Simulation summary

According to r2SCAN+rVV10, CsLiReCl6 (P312) has a cesium 5p occupation number per atom of 6.0, a Cs 5p-band center vs. VBM (occupied states) of -7.32 eV, a rhenium 5d occupation number per atom of 4.9, a Re 5d-band center vs. VBM (occupied states) of -2.97 eV, a chlorine 3p occupation number per atom of 5.5 and a Cl 3p-band center vs. VBM (occupied states) of -2.73 eV.
According to r2SCAN shifted to the HSE06 gap, La3O3S (R-3) has a calculated blueshift of the absorption onset from the bandgap of 0.19 eV, an E_onset (direct absorption, α = 10/μm) of 1.18 eV, a direct absorption coefficient at 589 nm of 15 per μm and a photovoltaic efficiency limit of a 0.5 μm film from direct optical transitions of 24.7 %.
At the r²SCAN level, CuCrZrS4 (#8) shows a V_zz(Cu) of -3.13 ×10²¹ V/m², a Cu-site field-gradient asymmetry parameter of 0.07, a Cu quadrupolar coupling constant C_Q (absolute value) of 16.7 MHz, a Cu NQR frequency ν_NQR (highest line) of 8.34 MHz, a V_zz(Cr) of -2.07 ×10²¹ V/m² and a Cr-site field-gradient asymmetry parameter of 0.30.
According to r²SCAN, CrNi14Ga (P4/mmm) has a chromium 3d occupation number per atom of 5.0, a barycentre of the filled part of the Cr 3d band referenced to the Fermi energy of -2.59 eV, a nickel 3d occupation number per atom of 8.8, a barycentre of the filled part of the Ni 3d band referenced to the Fermi energy of -2.27 eV, a gallium 4s occupation number per atom of 1.3 and a barycentre of the filled part of the Ga 4s band referenced to the Fermi energy of -7.93 eV.
According to r2SCAN+rVV10, ZrBr2 (#160) has an average volume per atom of 24.9 Å³/atom.
At the r²SCAN level, the Mössbauer hyperfine parameters of 119Sn in La2Ir3PtSn4 (#115) shows an average isomer shift relative to CaSnO3 or SnO2 of 1.54 mm/s.
According to r²SCAN, ScTi3Sn2C2 (#156) has an interband ε_2 at 0.5 eV of 51, an interband ε_2 at 0.75 eV of 39, an interband ε_2 at 1 eV of 28, an interband ε_2 at 1.25 eV of 19, an interband ε_2 at 1.5 eV of 19 and an interband ε_2 at 2 eV of 19.
According to r²SCAN, BaAl2P2 (#14) has an average atomic basin volume of barium from Bader analysis of 27.6 Å^3, an average atomic basin volume of aluminum from Bader analysis of 11.7 Å^3 and an average atomic basin volume of phosphorus from Bader analysis of 35.4 Å^3.
At the r²SCAN level, LaY3Al4O12 (R32) shows an electron band mass of 2.00 m₀.
At the r²SCAN level, ThIr5 (#191) shows a Th 6d PDOS at E_F (states/eV/Th atom) of 0.37, a Th 5f PDOS at E_F (states/eV/Th atom) of 0.25 and an Ir 5d PDOS at E_F (states/eV/Ir atom) of 0.96.
According to r²SCAN, Ti4InBi (#65) has a Ti 3d PDOS at E_F (states/eV/Ti atom) of 0.99, an In 5s PDOS at E_F (states/eV/In atom) of 0.030, an In 5p PDOS at E_F (states/eV/In atom) of 0.20, a Bi 6s PDOS at E_F (states/eV/Bi atom) of 0.038 and a Bi 6p PDOS at E_F (states/eV/Bi atom) of 0.096.
According to r²SCAN, TiTaW (#156) has an electronic density of states N(E_F) with SO coupling of 0.96 per eV per atom and a cohesive energy with SOC of 6.61 eV atom⁻¹.
At the r2SCAN+U level, Sr2CoWO6 (#12) shows a m*_DOS (electrons) of 3.1 m₀, a conduction band effective density of states N_c at 300 K of 1.4e+20 per cm³, an energy separation to the next conduction band of the same spin of 0.47 eV, a hole mass of 4.9 m₀, a valence-band density-of-states effective mass of 8.2 m₀ and an effective DOS N_v (T = 300 K) of 5.8e+20 per cm³.
According to r²SCAN, Mg3Au2Ga3 (#63) has a C_abs/V of a small sphere in water (400–700 nm) of 13 μm²/μm³ and a C_abs/V of a small sphere in water (700–1350 nm) of 3.4 μm²/μm³.
According to r2SCAN+rVV10, C2H3N3O4SZn (P-1) has a nitrogen 2p occupation number per atom of 3.6, a N 2p-band center vs. VBM (occupied states) of -5.06 eV, a hydrogen 1s occupation number per atom of 0.6, a H 1s-band center vs. VBM (occupied states) of -7.24 eV, a sulfur 3p occupation number per atom of 1.2 and a S 3p-band center vs. VBM (occupied states) of -5.97 eV.
According to r2SCAN+rVV10, Cs3CdCl5 (#140) has a cesium 5p occupation number per atom of 6.0, a Cs 5p-band center vs. VBM (occupied states) of -6.35 eV, a cadmium 4d occupation number per atom of 10, a Cd 4d-band center vs. VBM (occupied states) of -7.11 eV, a chlorine 3p occupation number per atom of 5.7 and a Cl 3p-band center vs. VBM (occupied states) of -1.34 eV.
According to r²SCAN, PaC2 (I4/mmm) has a L* of 69, a color coordinate a* of 1, a CIELAB b* (+ yellow, − blue) of 9 and a colour coordinate C* (CIELAB) of 10.
At the r²SCAN level, Cs2Cu3SnF12 (#14) shows an electron band mass of 11.00 m₀.
According to r²SCAN, V4CrRh (#65) has a stiffness coefficient c44 of 90.0 GPa, a stiffness coefficient c55 of 119 GPa and a stiffness coefficient c66 of 92.7 GPa.
At the r²SCAN level, VW7 (P4/mmm) shows a V_zz(V) of 0.03 ×10²¹ V/m².
At the r²SCAN level, Ti2Ta4C3As3 (#15) shows a Ti 3d PDOS at E_F (states/eV/Ti atom) of 0.45, a Ta 5d PDOS at E_F (states/eV/Ta atom) of 0.32, a C 2p PDOS at E_F (states/eV/C atom) of 0.045, an As 4s PDOS at E_F (states/eV/As atom) of 0.009 and an As 4p PDOS at E_F (states/eV/As atom) of 0.075.
According to r2SCAN+rVV10, Tl2PbHfS4 (#15) has an average atomic basin volume of thallium from Bader analysis of 28.9 Å^3, an average atomic basin volume of lead from Bader analysis of 23.8 Å^3, an average atomic basin volume of hafnium from Bader analysis of 12.6 Å^3 and an average atomic basin volume of sulfur from Bader analysis of 26.9 Å^3.
At the r²SCAN level, CaMg4Zn (#51) shows a reflectivity for light of wavelength 450 nm of 80 %, a reflectivity for light of wavelength 550 nm of 79 %, a reflectivity for light of wavelength 633 nm of 79 % and a reflectivity for light of wavelength 650 nm of 79 %.
According to r²SCAN, ordered W0.5Mo0.5Ni2 (#47) has a L* of 82, a color coordinate a* of -1, a CIELAB b* (+ yellow, − blue) of -2 and a colour coordinate C* (CIELAB) of 2.